DFT results

amorphous HfO₂ surface bearing 6.7 OH groups per nm², HfI4 adsorbed on a full inhibitor layer of bis(dimethylamino)dimethylsilane (bound by SiMe2(NMe2)2 + H* → SiC4H12N* + C2H7N; 1.7 per nm²), less one molecule per cell,, 1.19 nm² cell / transition-state theory on HSE06-D3(BJ)//r2SCAN+rVV10 (remark: not checked against measurements; one patch of a glass that a learned potential made; with estimated vibrations) / log10 of the molecular desorption rate constant in s⁻¹ at 150 °C: -4.0 / log10 of the molecular desorption rate constant in s⁻¹ at 250 °C: 0.4 / log10 of the molecular desorption rate constant in s⁻¹ at 350 °C: 3.3
amorphous SiO2 with 4.1 OH per nm², H2O adsorbed on a full inhibitor layer of butyltrihydroxysilane (bound by Si(nBu)(OH)3 + H* → SiC4H11O2* + H2O; 2.8 per nm²), 1.45 nm² cell / r2SCAN+rVV10 (remark: this method missed its lab check on layers' densities and losses; one patch of a glass that a learned potential made; the slab has a lower form) / molecular E_ads, negative for exothermic adsorption: -0.82 eV